Calculated properties

Hf2CSb [R-3m] by r2SCAN => N(EF) with SOC 0.46 per eV per atom
CsAgF5 [Immm] by HSE06 => calculated VBM–CBM gap 1.37 eV
Na2Ag3Cl8 [C2/m] by r2SCAN+rVV10 => electric field gradient Vzz at Na -0.42 ×10²¹ V/m², EFG asymmetry parameter η at the Na site 0.08, Na NQCC (absolute value) 1.05 MHz, highest NQR transition frequency for Na 0.526 MHz
Cs2SrMgAs2 [P-4m2] by HSE06 => calculated VBM–CBM gap 1.66 eV
Fr3BAsP [Cc] by r2SCAN+rVV10 => B 2p electron count per atom (filled states) 2.5, As 4s electron count per atom (filled states) 1.6, band center ε_4s − E_VBM of occupied As states -9.42 eV, As 4p electron count per atom (filled states) 4.2, band center ε_4p − E_VBM of occupied As states -1.28 eV, P 3p electron count per atom (filled states) 4.1
MgMnF5 [P-1] by r2SCAN+U shifted to the HSE06 gap => direct absorption onset at α = 1 μm⁻¹ 4.05 eV, calculated offset of the absorption onset above the band gap 0.36 eV, direct absorption onset at α = 10 μm⁻¹ 6.62 eV, α_dir(589 nm) 0.00 per μm, ideal solar cell efficiency for a 0.5 μm thick absorber with direct absorption only 0.0 %
Fr5PaO5 [C2/m] by r2SCAN+rVV10 => effective mass of holes at 25° to the ab-plane normal 0.87 m0, effective mass of holes in the [10−1] direction 6.9 m0, hole effective mass along b 7.7 m0
Ru3IrO8 [Immm] by r2SCAN => Fermi-level DOS projected onto Ru 4d orbitals (per eV per Ru atom) 0.78, Fermi-level DOS projected onto Ir 5d orbitals (per eV per Ir atom) 0.61, Fermi-level DOS projected onto O 2p orbitals (per eV per O atom) 0.20
KHC5O4S2 [P21/c] by r2SCAN+rVV10 => O 2p electron count per atom (filled states) 4.6, band center ε_2p − E_VBM of occupied O states -5.09 eV, S 3p electron count per atom (filled states) 3.7, band center ε_3p − E_VBM of occupied S states -4.79 eV
PbZr4S8 [R-3m] by HSE06 => calculated VBM–CBM gap 0.00 eV
Na2AgNiF6 [P21/c] by r2SCAN+U => electron effective mass 2.00 m0
Mg2Si5N8 [Cc] by HSE06 => calculated VBM–CBM gap 4.69 eV